Crystal  System  Functional  Remark  Nearest-neighbour distance from the molecule's In to surface O [angstrom]  In height of the precursor above the pristine layer's top heavy atom [angstrom]  Adsorbate net charge from Bader analysis [e]
amorphous HfO2 surface with an OH density of 6.7 nm⁻²  trimethylindium adsorbed on a full inhibitor layer of (dimethylamino)trimethylsilane (bound by SiMe3(NMe2) + H* → SiC3H9* + C2H7N; 2.5 per nm²), less one molecule per cell,, 1.19 nm² cell  r²SCAN+rVV10  one patch of a glass that a learned potential made  2.36  -3.2  -0.05